Computed values

DFT-LDA run on β-Si3N4, (0001)-oriented surface, 4.4 Å slab finished: electron affinity = 4.98 eV; vs measured: Si3N4 (amorphous): electron affinity = 2 eV
rev-vdW-DF2 run on cobalt iridium chloride (CoIrCl6) [C2] finished: direction-averaged hole mass mh (harmonic mean) = 1.940 m_0
rVV10 run on vanadium tin sulfide (VSnS4) [C2/m] finished: formation energy per atom = -0.65 eV/atom
PET-OMat-S (machine-learned potential) run on YScInN3 [Imm2], Al substituting for In, 1 in 5 finished: substitution energy = -1.99 eV
DFT (PBE) run on indium gallium aluminum phosphide (In2Ga2AlP5) [R3m], (11-20)-oriented surface, 4.0 Å slab finished: IP = 5.61 eV
PW91 run on orthorhombic MgGeN2, (100)-oriented surface, 8.3 Å slab finished: IP = 4.64 eV
DFT (PBEsol) run on rock salt ZrN, (110)-oriented surface, 6.5 Å slab (remark: doubtful: it includes the strain energy of another functional's geometry) finished: E_surf = 2.92 J m-2
DFT (PBEsol) run on GeSiCSn [P3m1], (11-20)-oriented surface, 7.4 Å slab finished: electron affinity = 4.33 eV
RPBE run on calcium tungsten molybdenum oxide (Ca2WMoO8) [I-4] (remark: doubtful) finished: electron effective mass m* = 4.01 m_0
DFT-LDA run on sodium niobium oxide (NaNbO3) [R3c], (11-20)-oriented surface, 8.1 Å slab finished: electron affinity = 4.64 eV
PET-OMat-S (machine-learned potential) run on Ga2AlInAsSb3 [Cm] finished: V/N = 29.9 Å³/atom
optB88-vdW run on 2H-TaS2 [P63/mmc] finished: density of electronic states g(E) within roughly 0.2 eV on either side of the Fermi level = 0.768 states/eV per atom
DFT-LDA run on anticotunnite Na2S, (010)-oriented surface, 8.6 Å slab (remark: doubtful: it includes the strain energy of another functional's geometry) finished: E_surf = 0.52 J m-2
hybrid DFT (HSE06) run on YSc2InN4 [I-4m2], neutral Y-on-In antisite, 32-atom cell finished: calculated largest eigenvalue gap in the neighborhood of the Fermi level = 1.647 eV, calculated energy separation between the highest filled and lowest empty states = 1.647 eV
GFN1-xTB (tight binding) run on ordered Hf0.25Ti0.75O2 [P1] finished: V/N = 11.0 Å³/atom
DFT (PBEsol) run on calcium magnesium nickel hydride (CaMg2Ni3H9) [P-3m1] finished: formation energy per atom = -0.35 eV/atom